## amorphous Ga-Zn mixed oxide with a molar Ga-to-Zn ratio of 1:2, Zn atom (bonded to 4 O at 1.89 to 2.00 Å), quenched, defect-free, sample ID 7
r2SCAN with semicore states results
remark: such values missed their lab check; a learned potential made the glass
⁶⁷Zn quadrupolar coupling constant C_Q: -9.8 MHz

## amorphous In-Zn mixed oxide with a molar In-to-Zn ratio of 1:5, Zn atom (bonded to 4 O; 3.86 Å from the defect) at an O vacancy with one H 4.0 Å away (charge -1; as H on metal; the missing O was bonded to 4 Zn; the metals nearest to the vacant site are In at 1.9 Å, Zn at 2.0 Å, Zn at 2.0 Å, Zn at 2.0 Å and In at 3.2 Å)
r²SCAN results
remark: such values missed their lab check; a learned potential made the glass; it may ionize in a larger cell; metals trap two of the electrons, and in HSE06 such forms are almost never as stable as charge +1
⁶⁷Zn quadrupolar coupling constant C_Q: -8.0 MHz
η (EFG): 0.41

## amorphous In-Zn mixed oxide with a molar In-to-Zn ratio of 2:1, Zn atom (bonded to 4 O; 3.89 Å from the defect) at an O vacancy holding one H (charge -1; as H on metal; the missing O was bonded to 3 In; nearest metals In at 1.9 Å, In at 2.0 Å, In at 2.7 Å, Zn at 3.0 Å and Zn at 3.1 Å)
r²SCAN results
remark: such values missed their lab check; a learned potential made the glass; it may ionize in a larger cell; metals trap two of the electrons, and in HSE06 such forms are almost never as stable as charge +1
⁶⁷Zn quadrupolar coupling constant C_Q: -29.8 MHz
η (EFG): 0.29

## amorphous In-Zn mixed oxide with a molar In-to-Zn ratio of 1:3, Zn atom (bonded to 3 O; to 4 O without the defect; 1.77 Å from the defect) at an O vacancy with one H 4.1 Å away (charge -1; as H on metal; the missing O was bonded to 1 In and 3 Zn; the metals nearest to the vacant site are In at 1.4 Å, Zn at 1.8 Å, Zn at 2.1 Å, Zn at 2.7 Å and Zn at 3.3 Å)
LAK on r2SCAN geometries results
remark: such values missed their lab check; a learned potential made the glass; it may ionize in a larger cell; metals trap two of the electrons, and in HSE06 such forms are almost never as stable as charge +1; the sign means little, as η is near 1
⁶⁷Zn quadrupolar coupling constant C_Q: -15.0 MHz

## amorphous Ga-Zn oxide (Ga:Zn = 1:5), Zn atom (bonded to 4 O at 1.99 to 2.02 Å), defect-free, quenched sample 4
r2SCAN with semicore states results
remark: such values missed their lab check; a learned potential made the glass
⁶⁷Zn quadrupolar coupling constant C_Q: -8.4 MHz

## amorphous In-Ga-Zn-O (In:Ga:Zn = 1:4:1), Zn atom (bonded to 4 O; 2.88 Å from the defect) at an O vacancy holding two H (charge 0; as two H on metals; the missing O was bonded to 3 Ga; nearest metals Ga at 2.1 Å, Ga at 2.3 Å, Ga at 2.9 Å, Zn at 3.0 Å and Ga at 3.2 Å)
r²SCAN results
remark: such values missed their lab check; a learned potential made the glass; includes a lasting rearrangement of the glass
⁶⁷Zn quadrupolar coupling constant C_Q: 8.8 MHz
η (EFG): 0.36

## amorphous In-Ga-Zn-O (In:Ga:Zn = 1:3:6), Zn atom (bonded to 4 O; to 5 O without the defect; 2.08 Å from the defect) at an O vacancy (charge 0; the missing O was bonded to 1 In, 1 Ga and 2 Zn; nearest metals In at 1.6 Å, Ga at 1.9 Å, Zn at 2.1 Å, Zn at 2.1 Å and Zn at 3.5 Å)
LAK on r2SCAN geometries results
remark: such values missed their lab check; a learned potential made the glass
⁶⁷Zn quadrupolar coupling constant C_Q: -17.9 MHz

## amorphous In-Zn mixed oxide with a molar In-to-Zn ratio of 1:2, Zn atom (bonded to 4 O at 1.96 to 2.02 Å), quenched, defect-free, sample ID 6
LAK on r2SCAN geometries results
remark: such values missed their lab check; a learned potential made the glass
⁶⁷Zn quadrupolar coupling constant C_Q: 28.1 MHz

## amorphous Ga-Zn mixed oxide with a molar Ga-to-Zn ratio of 1:1, Zn atom (neighbours O at 1.92, 2.11 and 2.14 Å; H at 1.57 Å; nearest metal Ga at 2.85 Å; 1.57 Å from the defect) at an O vacancy holding one H (charge -1; as H on metal; the missing O was bonded to 1 Ga and 2 Zn; nearest metals Zn at 1.5 Å, Zn at 2.1 Å, Ga at 2.7 Å, Ga at 2.9 Å and Ga at 3.4 Å)
HSE06 on r2SCAN geometries results
remark: such values missed their lab check; a learned potential made the glass; metals trap two of the electrons
⁶⁷Zn quadrupolar coupling constant C_Q: -33.2 MHz
η (EFG): 0.63

## amorphous In-Zn mixed oxide with a molar In-to-Zn ratio of 1:1, Zn atom (bonded to 4 O at 1.95 to 2.04 Å), quenched, defect-free, sample ID 5
r2SCAN with semicore states results
remark: such values missed their lab check; a learned potential made the glass
⁶⁷Zn quadrupolar coupling constant C_Q: 19.3 MHz